DFT results

With r²SCAN+rVV10, we obtain for an unsupported 6-cation-layer (010) slab cleaved from ferroelectric o-ZrO₂ (Pca21) (polar axis along c, 4 H₂O adsorbed on each surface per 27 Å² cell) (remark: not checked against measurements; some molecules are loosely bound and turn easily; sensitive to the arrangement of H) a cation interlayer relaxation Δd_1,2 vs. bulk (counted from the higher-E_vac surface) of -1.0 %, a cation interlayer relaxation Δd_2,3 vs. bulk (counted from the higher-E_vac surface) of 0.1 %, a cation interlayer relaxation Δd_3,4 vs. bulk (counted from the higher-E_vac surface) of 0.4 %, a cation interlayer relaxation Δd_4,5 vs. bulk (counted from the higher-E_vac surface) of -0.7 % and a cation interlayer relaxation Δd_5,6 vs. bulk (counted from the higher-E_vac surface) of 5.2 %.
With r²SCAN+rVV10, we obtain for an unsupported 8-cation-layer (011) slab cleaved from ferroelectric o-HfO₂ (Pca21) (c as the polar axis, H⁺ adsorbed on the negative surface and O exchanged for N on the positive surface, 1 of each per cell of area 37 Å²) (remark: not checked against measurements) an interlayer relaxation between cation layers 1 and 2 relative to the bulk (numbered from the positive polar surface) of -28.4 %, an interlayer relaxation between cation layers 2 and 3 relative to the bulk (numbered from the positive polar surface) of 12.6 %, an interlayer relaxation between cation layers 3 and 4 relative to the bulk (numbered from the positive polar surface) of -3.4 %, an interlayer relaxation between cation layers 4 and 5 relative to the bulk (numbered from the positive polar surface) of 2.6 %, an interlayer relaxation between cation layers 5 and 6 relative to the bulk (numbered from the positive polar surface) of -2.2 % and an interlayer relaxation between cation layers 6 and 7 relative to the bulk (numbered from the positive polar surface) of 4.7 %.
Calculations on an unsupported 6-cation-layer (001) slab cleaved from ferroelectric o-Hf₀.₅Zr₀.₅O₂ (Pca21) (polar axis c, Hf and Zr in alternate planes, at +1.5% biaxial strain, with 1 × (OH⁻ added on the positive face and H⁺ added on the negative face) per 27 Å² cell) with r²SCAN+rVV10 (remark: not checked against measurements) yield an interlayer relaxation between cation layers 1 and 2 relative to the bulk (numbered from the positive polar surface) of -4.7 %, an interlayer relaxation between cation layers 2 and 3 relative to the bulk (numbered from the positive polar surface) of -0.9 %, an interlayer relaxation between cation layers 3 and 4 relative to the bulk (numbered from the positive polar surface) of -0.8 %, an interlayer relaxation between cation layers 4 and 5 relative to the bulk (numbered from the positive polar surface) of 0.6 % and an interlayer relaxation between cation layers 5 and 6 relative to the bulk (numbered from the positive polar surface) of -1.6 %.